DFT results

ordered HgTe₀.₂₅Se₀.₇₅ (space group Pmn2₁)
functional: r2SCAN+rVV10
remark: has imaginary modes
most imaginary phonon frequency: -6 cm-1

InSn₂Br₅ (space group I4/mcm), n-type conduction
functional: r2SCAN with spin–orbit coupling
Seebeck coefficient at 600 K (doping 1e+18 per cm³): -565 μV/K
Seebeck coefficient at 600 K (doping 1e+19 per cm³): -368 μV/K
Seebeck coefficient at 600 K (doping 1e+20 per cm³): -177 μV/K
Seebeck coefficient at 600 K (doping 1e+21 per cm³): -72 μV/K

NaBa4CuO4(CO3)2 (space group I-42m)
functional: DFT-r2SCAN
highest polar longitudinal frequency: 1482 cm-1

AgAuF₄ (space group Fddd)
functional: DFT-r2SCAN
isochoric specific heat at 298 K: 0.342 J/(g K)

K2Mg(H2P2O7)2·2H2O (space group P-1), holes
functional: r2SCAN with spin–orbit coupling
remark: The holes are so heavy that they may hop rather than move in bands, which the calculation assumes
Seebeck coefficient at 900 K (doping 1e+18 per cm³): 830 μV/K
Seebeck coefficient at 900 K (doping 1e+19 per cm³): 632 μV/K
Seebeck coefficient at 900 K (doping 1e+20 per cm³): 433 μV/K
Seebeck coefficient at 900 K (doping 1e+21 per cm³): 232 μV/K

Zn₃InGaO₆ (space group R3m), temperature: 600 K
functional: DFT-r2SCAN
frequency below which heat is carried (50%): 66 cm-1
frequency below which heat is carried (90%): 170 cm-1

pyrargyrite (Ag₃SbS₃)
functional: DFT-r2SCAN
refractive indices for light polarised (across c): 2.973
refractive indices for light polarised (along c): 2.811
lab value: refractive index 3.084 (pyrargyrite, single crystal, at 670.8 nm, in the basal plane, 298 K), refractive index 2.881 (pyrargyrite, at 671 nm, along c)

Ba₂Ca₂SbAsO (space group I4mm), temperature: 300 K
functional: r2SCAN+rVV10
frequency below which heat is carried in 100 nm grains (50%): 65 cm-1
frequency below which heat is carried in 100 nm grains (90%): 217 cm-1